{"formula": "Y substituting for Ru in amorphous Ru₇₀Ta₃₀", "case": "mean over sites", "xc": "RPBE on r2SCAN geometries", "remark": "not checked against measurements; a learned potential made the glass; only 1 site gave a value; sites were chosen for an easy hop of the host's atom", "barrier to jump into a neighbouring Ru vacancy [eV]": 0.35}
{"formula": "Ge on Ru's site in amorphous Ru72B28", "case": "mean over sites", "xc": "PBEsol on r2SCAN geometries", "remark": "not checked against measurements; a learned potential made the glass; some hops end in hardly any well; some hops don't start from their lowest state; only 2 sites gave a value; sites were chosen for an easy hop of the host's atom", "barrier to jump into a neighbouring Ru vacancy [eV]": 0.66}